Calculated properties

We ran optB88-vdW on monoclinic HfZrS$_{4}$ (C2/m) (remark: doubtful) and found that its m$_{e}$* is 0.64 m₀. As measured, SnO2 (P42/mnm) has an ionisation energy of 7.9 eV (valence band maximum relative to vacuum). We ran PBE0@PBE on the (0001) surface of SnO2 (P3121) (10.4 Å film) and found that its ionization potential is 9.09 eV. We ran PBEsol on In2AlGaP4 (Pm) and found that its mean separation ⟨d⟩ between aluminum and its 4 closest neighbors is 2.380 Å and its mean separation ⟨d⟩ between gallium and its 4 closest neighbors is 2.378 Å. We ran MACE-MPA-0+D3(BJ) (machine-learned potential) on AlGa2B3N3As3 (P-62m) and found that its ω$_{max}$(Γ) of the simulation cell is 776.4 cm⁻¹. We ran PBE on trigonal Ta$_{3}$Nb$_{2}$VN$_{6}$ (P3) and found that its D(E) averaged from about 0.4 eV below to about 0.4 eV above E$_{F}$ is 0.161 states/eV per atom. We ran PBEsol on a 2D form of Hf$_{2}$TiZrSe$_{7}$Te and found that its E$_{vac}$ − E$_{F}$ is 5.16 eV. We ran r2SCAN on the (001) surface of ThGe2 (Cmcm) (7.9 Å film) and found that its average distance from each atom to its closest neighbor is 2.720 Å, its film thickness (nucleus to nucleus) is 5.999 Å and its min. internuclear distance is 2.512 Å. When monoclinic Al$_{3}$InGa$_{2}$Te$_{4}$S$_{4}$ (Pm) is calculated with r2SCAN (remark: doubtful: it includes the strain energy of another functional's geometry), the ΔH$_{mix}$ relative to In$_{2}$GaTe$_{2}$S$_{2}$ (Pm) and Al$_{2}$GaTe$_{2}$S$_{2}$ (Pm) is 5.831 meV/atom.